When Ba2CuGeSi2 in Fmmm is calculated with r²SCAN, the shear modulus is 42.4 GPa, the Young's modulus is 102 GPa, the Poisson ratio is 0.20, the density is 5.02 g/cm³, the hydrostatic bulk modulus is 56.0 GPa and the universal anisotropy index is 0.17.
We ran r²SCAN on La4Ag3In2 in C2/m and found that its elastic constant (C44) is 22.0 GPa, its elastic constant (C55) is 9.4 GPa, its elastic constant (C66) is 19.4 GPa, its elastic constant (C15) is -1.7 GPa, its elastic constant (C25) is -5.7 GPa and its elastic constant (C35) is -5.0 GPa.
We ran r²SCAN on In3Ga in Cmcm and found that its interband ε2 (3 eV) is 4.4 and its interband ε2 (5 eV) is 1.1.
We ran r2SCAN shifted to the HSE06 gap on Ba6PtTi5O18 in P3m1 and found that its refractive index at long wavelengths is 2.21, its electronic permittivity is 4.90, its refractive index at 589 nm is 2.29, its birefringence at long wavelengths is 0.008, its birefringence at 589 nm is 0.011 and its Abbe number is 22.